Calculated properties

α-aluminum(III) oxide, La_Al–F_O pair, charge +1, atom: Al with 5 O at 1.80 to 1.95 Å and 1 F at 2.00 Å, 2.0 Å from the defect; PBEsol ΔSCF on r2SCAN geometries (remark: such values missed their lab check, which had only other elements); Al 2p binding energy shift with respect to the pristine bulk 0.71 eV
the gas-phase abstraction Ru(C6H6)(chd) + Br → Ru(cyclo[CH2CHCHCHCHCH])(C6H6) + HBr, chd: 1,3-cyclohexadiene; ωB97M-V//ωB97X-D3(BJ) (remark: this method missed its lab check on activation energies; the saddle lies below the separated products); enthalpic barrier at 298 K from infinitely separated reactants along the doublet reaction path -21.5 kJ mol⁻¹
hydroxylated (101) face of α-cristobalite SiO2 with 4.9 OH nm⁻² present as single silanols, band of the O-H stretch of weakly hydrogen-bonded OH bonded to Si (the higher in wavenumber of 2 such; 2 modes per cell) at the reacting site before the step O-SiMe3* + ZrCl4 → O-ZrCl3* + SiMe3Cl (earlier: SiMe3(NMe2) binds at O-H and loses NMe2 as HNMe2), lateral cell size 1.6 nm²; r2SCAN+rVV10 (remark: not checked against measurements); per-cell infrared absorption intensity for light polarized normal to the surface 2.1 km/mol
•Ga≡N3 defect near the Al2O3/Al0.25Ga0.75N(0001) interface, 0.9 Å into the Al0.25Ga0.75N from interface 1, the Ga face, (0001), of Al0.25Ga0.75N against Al2O3, total charge 0, reaction: among the atoms of Ga-F + H2O, a step that breaks Ga-F, O-Al, Al-F and O-H and forms O-H, Al-O and Al-F; r2SCAN+rVV10 (remark: one path at one site in one model; the reactants have a lower arrangement; not checked against measurements); reaction energy, ΔE -0.16 eV
intermediate in the gas-phase formation of IrHCl2 and SiCl(CH3)3 from IrCl3 and SiH(CH3)3 via ligand exchange, triplet, whose only reacting bonds are the old Ir-Cl and the new Ir-H; ωB97X-D3(BJ); distance between the Ir and Cl atoms whose bond is broken in the reaction 2.25 Å; Mayer bond order of the Ir–Cl bond broken in the reaction 0.93; distance between the Si and H atoms whose bond is broken in the reaction 2.08 Å; Mayer bond order of the Si–H bond broken in the reaction 0.18; Ir–H separation for the bond created by the reaction 1.57 Å; Mayer bond order of the Ir–H bond formed in the reaction 0.72
hydroxylated monoclinic HfO2(001), with 7.6 bridging OH per nm², after adding 7.6 HF per nm², one impact of a neutral 25 eV Ar atom, incident along the normal, on a line that passes 1.80 Å from H 0.1 Å above the top and 0.96 Å from F 0.9 Å below the top, slab at 0 K; r2SCAN molecular dynamics (remark: one trajectory, not a mean); max. Ar depth relative to the highest host atom (positive below, negative above) 1.19 Å; closest approach d_min of the incident particle to any F atom 1.68 Å; closest approach d_min of the incident particle to any H atom 1.97 Å; closest approach d_min of the incident particle to any Hf atom 2.21 Å; closest approach d_min of the incident particle to any O atom 2.01 Å
cubic columbium (Nb) in Im-3m, no. 229, Nb-site Cr impurity at the screw dislocation (b = 1/2⟨111⟩), Burgers vector b = 1/2⟨111⟩, ξ = ⟨111⟩, linear defect density of 1 per 8.5 Å; r2SCAN on PBEsol geometries (remark: this method missed its lab check in other metals; relaxed with another moment than this method's; only the best place tried, as it's hardly bound or is repelled); binding energy to the dislocation (positive = attractive) -0.02 eV
pre-reaction complex of the gas-phase protolysis TaF4I + HI → TaF3I2 + HF, S = 0; ωB97X-D3(BJ); H–F separation for the bond created by the reaction 2.86 Å; Mayer bond order of the H–F bond formed in the reaction 0.00
Si-O bond breaking by OH⁻(aq) in SiO2 modeled as a SiF3-OSi(OH)3 cluster, 4 additional explicit water molecules, 1 M etchant, associative mechanism; ωB97M-V/SMD//B3LYP-D4 (remark: this method missed its lab check; the vibrations don't confirm a saddle); electronic energy of the first saddle point (Si–O bond formation) measured from the separated reactants -97.0 kJ mol⁻¹
adsorbate-free Re(0001) surface, ordered monolayer of the thiol C18H38S (R-SH → RS* + ½ H2, R = octadecyl), 4.36 molecules per square nanometre, with 2 in the computational cell; r2SCAN+rVV10 on rev-vdW-DF2 geometries (remark: this kind of calculation missed its lab check; such changes were mostly too negative); WF shift vs. uncoated substrate -1.89 eV
baddeleyite (zirconium(IV) oxide), Hf_Zr–Ge_Zr pair, charge -1, spin 1/2, about C1 symmetry, nucleus: O with 3 Zr at 2.10 to 2.21 Å, 2.46 Å from the atom with the most spin; hybrid DFT (HSE06) (remark: this charge is never the stable one); ¹⁷O hyperfine coupling (A_xx + A_yy + A_zz)/3 -35.5 MHz; ¹⁷O dipolar hyperfine coupling T (A∥ = a_iso + 2T) -7.95 MHz; ¹⁷O quadrupole coupling constant -0.76 MHz; η 0.74; net unpaired spin inside the atomic Voronoi polyhedron 0.059 electrons; net s-electron spin within the atom's projector augmented-wave sphere 0.004 electrons
orthorhombic palladium monosilicide (PdSi) in Pnma, no. 62, MnP prototype, b < a < c setting, pure shear stress on (001) along [010], other strains free to relax; DFT (r2SCAN) (remark: the structure may change to another form before the highest stress; past the first instability in r2SCAN); volumetric strain at a shear strain of 31.5% 1.4 %
gallium zinc oxide (amorphous, 1 Ga per 1 Zn), Zn atom (bonded to 4 O; 2.28 Å from the defect) at an O vacancy holding two H (charge +2; as one H on metal and a hydroxyl; the missing O was bonded to 2 Ga and 1 Zn; nearest metals Ga at 1.7 Å, Ga at 1.9 Å, Zn at 2.3 Å, Zn at 2.7 Å and Ga at 3.4 Å); DFT (r2SCAN) (remark: not checked against measurements; a learned potential made the glass; without the cell's charged background, about 0.2 eV higher per unit of positive charge; with the core hole its sign may differ); Zn 1s binding energy shift without final-state effects, relative to the Zn average in the defect-free film 0.66 eV; Zn 1s binding energy shift without final-state effects, relative to the same atom in the absence of the defect 0.39 eV
zircon-type hafnium(IV) silicate, Si_Hf–B_Si pair, lowest-energy structure taken separately for each charge; hybrid DFT (HSE06) (remark: the pair may not be bound; not checked against measurements); relaxation volume of the defect with charge -3, electron chemical potential at the VBM 6.2 Å3; relaxation volume in charge state -3 with the Fermi level at the conduction band minimum -5.7 Å3; dE_f/dε_∥ ((001) biaxial strain, tension positive, charge state -3, E_F = E_VBM) -129 meV/%; strain sensitivity of the defect formation energy under [100] uniaxial tensile stress, signed minimum over orientations (q = -3, Fermi level at VBM) -63 meV/%; max ∂E_form/∂ε for [100] uniaxial stress, tension positive, maximum taken over orientations, charge state q = -3, ε_F = VBM -60 meV/%
wet-chemical Si-H bond oxidation by aqueous PAA (peracetic acid) in a Si(SiH3)(OH)2-H cluster representing silicon, microsolvated by 3 additional H2O, c(etchant) = 1 mol/L, oxidation in multiple steps; PBE0-D3(BJ)/SMD//B3LYP-D4 (remark: this method missed its lab check; the change with temperature is unreliable); log10 k (Eyring, per bond, k in s⁻¹, 80 °C, 1 M etchant) -0.5
monoclinic indium gallium zinc oxide (InGaZnO4) in P2/m, no. 10, Zn_Ga–Sn_Ga pair, cation-ordered structure, total magnetic moment 1 μB for q = +1 and 0 μB for q = 0; DD-r2SCAN (remark: such values missed their lab check); classical (Franck-Condon) emission energy for radiative electron capture at charge +1 1.95 eV; vertical photoionisation energy for hole release from charge state +1 2.14 eV
hexagonal molybdenum monocarbide (MoC) in P-6m2, no. 187, Be_Mo center, chemical-potential range limited by precipitation of the pure elements or by vacancies forming spontaneously, without other compounds as competing phases; optB86b-vdW on r2SCAN geometries (remark: not checked against measurements); heat of solution of bulk beryllium at the Mo-rich limit 4.10 eV; heat of solution of bulk beryllium at the C-rich limit 3.65 eV
ordered Hf0.5Zr0.5O2 in Pc, no. 7, v_Zr–v_O pair, O site, CN = 2 Hf + 2 Zr, ⟨d⟩ = 2.19 Å, M = 0 μB (q = +2) and 1 μB (q = +1), metastable geometry for q = +1; DD-r2SCAN (remark: a lower electronic state was found; one vibration describes it poorly; the carrier changes its orbital on the way; the host also self-traps holes; such barriers missed their lab check, and real ones can be far lower); classical activation energy for hole capture at charge +1, from the CC diagram 0.51 eV; Marcus barrier for hole capture in charge state +1 0.24 eV
gas-phase oxidative addition Rh(acac)(COD) + SiH2Cl2 → Rh(SiH2Cl)(acac)(COD)Cl, acac: acetylacetonate, cod: 1,5-cyclooctadiene; ωB97X-D3(BJ); Hirshfeld partial charge on the Rh atom of the first reactant 0.34 e; bond distance d(Si–Cl) (reactant 2, reacting bond) 2.04 Å; Si–Cl Mayer bond order in the second reactant (reacting bond) 1.18; Hirshfeld charge on Si in the second reactant 0.35 e
w-aluminium nitride, Ti_Al–Si_Al pair, charge -1, spin 3/2, about C1 symmetry, nucleus: Si with 4 N at 1.68 to 1.79 Å, part of the defect, 3.21 Å from the atom with the most spin; hybrid DFT (HSE06) (remark: the isotropic part lacks core polarization); ²⁹Si Fermi contact term -30.8 MHz; ²⁹Si dipolar hyperfine coupling T (A∥ = a_iso + 2T) -0.79 MHz
interstitial H near the interfaces of the HfO2/SiO2/Si(110) structure, 0.1 Å into the Si from interface 1, the upper (110) face of Si against SiO2, bonded to 1 O at charge +1, bonded to 1 Si at charge -1; TASK (remark: one site in one model; its depth differs with its charge; the same calculation in HSE06 missed its lab check); trap energy E_T − E_V for the +1/-1 transition, referenced to the Si valence band 0.72 eV
gaseous GeCl3(OPh), name: trichloro(phenoxy)germane; binary-encounter-Bethe (BEB) theory on G0W0 levels//ωB97X-D3(BJ) (remark: this method missed its lab check); maximum total electron-impact ionization cross section 27.7 Å²
unsupported 10-cation-layer slab model of the rutile (P42/mnm) TiO2 (001) surface, 4 × (one O → 2 F) per face, 2×2 cell, 84 Å²; r2SCAN+rVV10 (remark: not checked against measurements); separation of cation layers 1 and 2 (layer 1 outermost, mean of the two faces) 1.280 Å; separation of cation layers 2 and 3 (layer 1 outermost, mean of the two faces) 1.652 Å; separation of cation layers 3 and 4 (layer 1 outermost, mean of the two faces) 1.331 Å; separation of cation layers 4 and 5 (layer 1 outermost, mean of the two faces) 1.617 Å; separation of cation layers 5 and 6 (layer 1 outermost, mean of the two faces) 1.341 Å
otherwise pristine 2×1-reconstructed silicon (001) surface, band of the wag of SiH2 bonded to two Ge (one mode per cell) at the reacting site before the step SiH2* → SiH* + H* (bridging neighbouring atoms of two dimers in one row (Ge and Ge)), lateral cell size 2.4 nm²; rev-vdW-DF2 (remark: not checked against measurements); per-cell infrared absorption intensity for light polarized normal to the surface 0.0 km/mol
non-crystalline In–Ga–Zn oxide with [In]:[Ga]:[Zn] = 4:1:1, O atom (bonded to 3 In and 1 Zn; 2.57 Å from the defect) at an O vacancy with one H 3.7 Å away (charge -1; as H on metal; the missing O was bonded to 4 In; the metals nearest to the vacant site are Ga at 1.7 Å, In at 1.7 Å, In at 1.8 Å, In at 3.2 Å and Zn at 3.6 Å); DFT (r2SCAN) (remark: such values missed their lab check; a learned potential made the glass; it may ionize in a larger cell; metals trap two of the electrons, and in HSE06 such forms are almost never as stable as charge +1); ¹⁷O quadrupole coupling C_Q (eQV_zz/h) 1.44 MHz; quadrupole asymmetry parameter η 0.60
one Y atom on a free-standing octahedral (1T) TiS2 monolayer missing one S atom from its upper face; HSE06+rVV10 on r2SCAN+rVV10 geometries (remark: the same calculation in r2SCAN+rVV10 missed its lab check); binding energy at the most stable site, relative to the free atom (positive = bound) 6.09 eV; energy at the top of the pass-through barrier, relative to the atom far from the sheet -4.24 eV; ΔE at the most stable site, relative to an adatom on the defect-free sheet 0.09 eV; relative energy of the pass-through transition state (zero: adatom on pristine sheet) 1.94 eV
V_N + H near the Si3N4/Si(001) interface, distance from interface 1 into the amorphous Si3N4: 2.1 Å; hybrid DFT (HSE06) (remark: one site in one model; one charge is only metastable; includes a wider rearrangement of the stack; its rebonding leaves an atom further out short of a bond; the defect moves or rebonds away from this site; its depth differs with its charge; this method missed its lab check); trap energy E_T − E_V for the -1/-2 transition, referenced to the Si valence band 1.51 eV
bare iridium (111) substrate, band of the symmetric Si-F stretch of F bonded to Si (one mode per cell) at the reacting site before the step F* + SiF3* → SiF4 (earlier: SiF4 dissociates at its bond to F), lateral cell size 1.0 nm²; r2SCAN+rVV10 (remark: not checked against measurements); per-cell infrared absorption intensity for light polarized normal to the surface 83 km/mol
amorphous In-Ga-Zn oxide (In:Ga:Zn = 1:3:2), O atom (neighbours Ga at 2.01 Å (which has 5 O), Zn at 2.04 Å (4 O), In at 2.20 Å (4 O), In at 2.20 Å (5 O); 3.93 Å from the defect) at an O vacancy holding one H (charge 0; as H on metal; the missing O was bonded to 1 In and 2 Ga; nearest metals Ga at 1.8 Å, Ga at 2.0 Å, In at 2.4 Å, Zn at 3.3 Å and In at 3.6 Å); HSE06 on r2SCAN geometries (remark: a learned potential made the glass; this form is never the stable one in HSE06); s-channel spin population in the atom's projector augmented-wave sphere 0.015 electrons; p component of the local spin magnetization in the PAW sphere 0.099 electrons
orthorhombic hafnium disilicide (HfSi2) in Cmcm, no. 63, freestanding nanowire (growth direction [100], diameter 1.3 nm), Hf10Si20 per period, 30 atoms in total; DFT (r2SCAN); fraction of bulk bonds broken in the ideal cut (bond cutoff 3.23 Å) 20 %; undercoordinated atom fraction (as cut, before relaxation) 57 %
reaction NiCp(NO)* + H* → Ni(NO)* + CpH* on Ni-terminated δ-Ni2Si(100) (axes b < a < c) precovered with 7.6 H per nm², simulation cell of 1.05 nm² in the surface plane; rev-vdW-DF2 (remark: the surface itself rearranges; the layer rearranges into a higher form than its reference, and a lower one may exist; the barrier may be too low, as DFT didn't follow the whole path; DFT didn't follow the whole path); TS Ni···C distance (bond cleavage) 2.02 Å; C-H separation at the saddle point for the nascent bond 1.50 Å; magnitude of the imaginary frequency at the transition state in the rigid-slab approximation 849 cm-1; net Bader charge on the adsorbate in the activated complex -0.47 e; zero-point energy contribution to the forward activation barrier -0.05 eV
bare hexagonal-structure La2O3(0001) slab, band of the Hf-O stretch of O bonded to Hf and three La (mixed with the La-O stretch of O bonded to Hf and three La; Hf-O stretch of O bonded to Hf and two La; one mode per cell) at the reacting site after the step HfCl4 → HfCl3* + Cl*, lateral cell size 1.2 nm²; rev-vdW-DF2 (remark: not checked against measurements; other bonds also changed, which the equation doesn't show; the product may have lower forms); per-cell infrared absorption intensity for light polarized normal to the surface 24 km/mol